DFT results

PET-OMAD-S (machine-learned potential) run on triclinic Ru2OsP12 (space group P1) finished: bulk modulus = 154 GPa
TASK run on orthorhombic HfCoSi (space group Pnma), Al_Co center, 25% Al doping finished: density of states within about 0.4 eV of the Fermi level = 0.461 states/eV per atom
PBEsol run on ScZrBi, film with its surfaces parallel to the (001) planes, approximately 8 Å thick, indexed in the ordered unit cell, with Li on the outermost Sc sites finished: work function = 3.97 eV
r2SCAN run on hexagonal Y3RuAl3Sn2 (space group P-62m) finished: volume = 22.0 Å³/atom